{"formula": "film of ScAl3N4(010) [wurtzite (11-20)] on Al5C3N(0001)", "xc": "r2SCAN+rVV10", "work of separation [J/m2]": 1.49, "shortest distance across the interface [Å]": 1.90, "interface dipole Δ [eV]": 0.13}
{"formula": "P63/mmc Cd(0001) on I4/mmm Mn3Ga(112)", "xc": "r2SCAN+rVV10", "work of separation [J/m2]": 1.71, "shortest distance across the interface [Å]": 2.70, "contact potential [eV]": -0.65}
{"formula": "film of AlInAs2(112) [zincblende (110)] on CdSnAs2(110), coincidence cell 3", "xc": "r2SCAN+rVV10", "work of separation [J/m2]": 1.46, "minimum film–substrate interatomic distance [Å]": 2.44, "interface dipole Δ [eV]": 0.04}
{"formula": "B-type pentoxide-type Nb2O5(110)/Re(0001) interface", "xc": "r2SCAN+rVV10", "interfacial separation [Å]": 1.25}
{"formula": "anti-anatase-type Mo2N(001)/Cr(110) interface", "xc": "r2SCAN+rVV10", "interfacial separation [Å]": 1.95}
{"formula": "R-3c IrF3(10-14) on Fm-3m Rb2Te(110)", "xc": "r2SCAN+rVV10 with HSE06 band edges", "valence band offset ΔEv (positive if lower in Rb2Te) [eV]": -1.02, "conduction band offset ΔEc (positive if lower in Rb2Te) [eV]": -0.31}
{"formula": "largely disordered LuNi gate electrode on a-ZrO2", "xc": "r2SCAN", "remark": "a learned potential made the glass", "work function of the separated electrode [eV]": 3.148, "unrelaxed work of adhesion [J/m2]": 4.813}
{"formula": "a-AlDyO3 in contact with GaN", "xc": "r2SCAN", "remark": "a learned potential made the glass", "ρ (insulator) [g cm⁻³]": 5.962, "ε∞ of the gate dielectric": 3.272}
{"formula": "ZnO(10-10) contacted by BaGe", "xc": "r2SCAN", "energy per unit interface area [J/m2]": -1.33}
{"formula": "Sn in place of Ge at the interface of NiGe(010) on Ge(001)", "case": "1.55×10¹⁴ per cm²", "xc": "HSE06", "remark": "a coarse k-mesh; an idealized interface; the same calculation in r2SCAN failed its lab check", "ΔΦBn (doped − undoped) [eV]": -0.02}
{"formula": "Fdd2 Ba3P4(110) on I-42d AgAlS2(101)", "xc": "r2SCAN+rVV10 with HSE06 band edges", "valence band offset ΔEv (positive if lower in AgAlS2) [eV]": 1.90, "conduction band offset ΔEc (positive if lower in AgAlS2) [eV]": -0.22}
{"formula": "amorphous Be0.9Hf0.1O1.1 on Si", "xc": "r2SCAN", "remark": "a learned potential made the glass; this method failed its lab check", "ρ (insulator) [g cm⁻³]": 3.712, "ε∞ of the gate dielectric": 2.912}
{"formula": "SiGe(110) contacted by PtZn", "xc": "r2SCAN with HSE06 band edges", "remark": "this method failed its lab check", "φBn [eV]": 0.72, "φBp [eV]": 0.32}
{"formula": "gallium replacing silicon at the interface between ZrSi(001) and Si(111)", "case": "1.95 × 10¹⁴ atoms per square centimeter", "xc": "r2SCAN", "remark": "the contact is strongly strained; an idealized interface; this method failed its lab check", "segregation energy from bulk Si [eV]": -0.89, "segregation energy E_seg from the ZrSi interior [eV]": -0.64, "dopant energy difference (ZrSi interior minus Si interior) [eV]": -0.25}
{"formula": "largely disordered AuLu on amorphous Al2O3 with 2 O/nm² between them", "xc": "r2SCAN", "remark": "a learned potential made the glass", "work function of the separated electrode [eV]": 3.425, "unrelaxed work of adhesion [J/m2]": 3.586}
{"formula": "PtSe2/GaTe vdW heterojunction", "xc": "HSE06 with r2SCAN's spin-orbit shift", "calculated bandgap of GaTe [eV]": 2.105, "calculated bandgap of PtSe2 [eV]": 1.741}
{"formula": "Si(110) contacted by MoSi2, with segregated Ca", "xc": "r2SCAN with HSE06 band edges", "remark": "this method failed its lab check", "φBn [eV]": 0.37, "φBp [eV]": 0.75}
{"formula": "CoSi2(111) on a Ga2Te5(101) substrate", "xc": "r2SCAN+rVV10 with HSE06 band edges", "remark": "this method failed a lab check: a barrier's change between two metals on one substrate", "φBn [eV]": 0.50, "φBp [eV]": 0.99}
{"formula": "Mo0.75W0.25Te2 on PtTeS", "xc": "r2SCAN+rVV10 with HSE06 band edges", "remark": "unreliable, as it has next to no gap; this method failed a lab check: barrier for holes", "valence band offset ΔEv (positive if lower in Mo0.75W0.25Te2) [eV]": -0.988}
{"formula": "K0.5Na0.5NbO3/La0.5Y0.5ScO3 on K0.5Na0.5NbO3(001)", "xc": "a dielectric-dependent hybrid with spin–orbit coupling", "remark": "this method failed a lab check: barrier for electrons", "conduction band offset ΔEc (positive if lower in K0.5Na0.5NbO3) [eV]": 3.223}
{"formula": "a-Ta0.6Mg0.4O1.9 in contact with GaN", "xc": "r2SCAN", "remark": "a learned potential made the glass", "ρ (insulator) [g cm⁻³]": 6.147, "ε∞ of the gate dielectric": 3.558}
{"formula": "ZnO(0001) contacted by Ca2In", "xc": "r2SCAN", "energy per unit interface area [J/m2]": -2.62}
{"formula": "film of Ta2Ni(211) on SiC(110) [F-43m]", "xc": "r2SCAN+rVV10", "remark": "this method failed a lab check: work of separation", "work of separation [J/m2]": 4.48}
{"formula": "6H-SiC(0001) contacted by GdB6", "xc": "r2SCAN with HSE06 band edges", "remark": "this method failed its lab check; 4f levels left out", "φBn [eV]": 0.17, "φBp [eV]": 2.74}
{"formula": "a-Ti0.7Ga0.3O1.85 in contact with 4H-SiC", "xc": "r2SCAN with hybrid band edges", "remark": "a learned potential made the glass", "hole tunneling barrier [eV]": 2.087}
{"formula": "Al0.0625Ga0.9375As0.625P0.375/In0.1875Al0.4375Ga0.375As0.8125P0.1875 heterojunction grown on GaAs(001)", "xc": "HSE06 with spin–orbit coupling", "conduction band offset ΔEc (positive if lower in Al0.0625Ga0.9375As0.625P0.375) [eV]": 0.047, "valence band offset ΔEv (positive if lower in In0.1875Al0.4375Ga0.375As0.8125P0.1875) [eV]": 0.134, "calculated bandgap of Al0.0625Ga0.9375As0.625P0.375 [eV]": 1.669, "calculated bandgap of In0.1875Al0.4375Ga0.375As0.8125P0.1875 [eV]": 1.850}
{"formula": "film of MoP(0001) on CoGe2(201)", "xc": "r2SCAN+rVV10", "work of separation [J/m2]": 4.25, "shortest distance across the interface [Å]": 2.48, "contact potential [eV]": -0.58}
{"formula": "Co3Cd on amorphous HfO2", "xc": "r2SCAN", "remark": "a learned potential made the glass; this method failed a lab check: effective work function on HfO₂", "Φm,eff [eV]": 3.835}
{"formula": "amorphous Ba0.5P0.5O1.5N0.17 on GaN", "xc": "dielectric-dependent PBE0", "remark": "a learned potential made the glass", "calculated energy gap of the insulator [eV]": 6.965}
{"formula": "film of PtIn2(111) on GaP(111)B", "xc": "r2SCAN+rVV10", "shortest distance across the interface [Å]": 2.63, "interface dipole Δ [eV]": -0.32}
{"formula": "ThTe(100) on a Sr2TiO4(001) substrate", "xc": "r2SCAN+rVV10 with HSE06 band edges", "remark": "this method failed a lab check: a barrier's change between two metals on one substrate", "φBn [eV]": -0.18, "φBp [eV]": 3.71}
{"formula": "InAlP2(110) contacted by Zr2Rh", "xc": "r2SCAN with HSE06 band edges", "remark": "this method failed its lab check", "φBn [eV]": 0.91, "φBp [eV]": 1.32}